We ran PBE on hexagonal Nb2SSe (P-6m2) and found that its atomic volume is 16.7 A^3/atom.
When tetragonal HfSSi (P4/nmm) (keeping the HfSiSe lattice) is calculated with r2SCAN+rVV10 (remark: without LO-TO splitting), the highest Γ-point phonon frequency is 315 cm-1.
When triclinic AsBi3O7 (P-1) is calculated with PBE, the electron band mass is 0.95 mₑ.
When Mg6CdZnSe8 (Cmmm) is calculated with LDA (remark: without LO-TO splitting), the highest Γ-point phonon frequency is 301 cm-1.
We ran PBEsol on a 2D sheet of GaInTe2 and found that its mean nearest-neighbour (NN) spacing is 2.674 angstrom, its thickness between the outermost atoms is 5.285 angstrom, its a-axis lattice constant is 4.154 angstrom and its average distance from the Te site to its 3 nearest neighbors is 2.751 angstrom.
We ran r2SCAN on orthorhombic F10RbV3 (Pmma) and found that its maximum site-projected spin moment is 1.860 μ_B.
When a 2D sheet of S2Se2TiZr (uniaxial Δa/a0 = +1%, with a the shortest lattice vector) is calculated with PBEsol, the a-axis lattice constant is 3.585 angstrom, the lattice constant b is 6.137 angstrom, the mean nearest-neighbour (NN) spacing is 2.486 angstrom, the thickness between the outermost atoms is 3.036 angstrom, the shortest S–neighbor distance in the first coordination shell is 2.422 angstrom and the longest S bond length in the first coordination shell is 2.512 angstrom.
We ran SevenNet-0 (machine-learned potential) on anti-Ruddlesden-Popper OP2Sr4 (I4/mmm) and found that its atomic volume is 26.8 A^3/atom.
When a 2D sheet of Br2HfP2Zr (keeping the HfZrP2Cl2 lattice) is calculated with PBE (remark: doubtful), the E_vac − E_VBM is 6.45 eV.
When a sheet of WMoO6 (+2.4% uniaxial strain along a shortest lattice vector, other dimensions held) is calculated with r2SCAN (remark: doubtful), the conduction band minimum below the vacuum level is 7.05 eV.
We ran MACE-MPA-0+D3(BJ) (machine-learned potential) on cubic O6Pb2SnTi (Fm-3m) and found that its heat of formation is -2.06 eV per atom.
When trigonal AlAsIn2P2 (P3m1) is calculated with GFN1-xTB (tight binding) (remark: without LO-TO splitting), the highest Γ-point phonon frequency is 412 cm-1.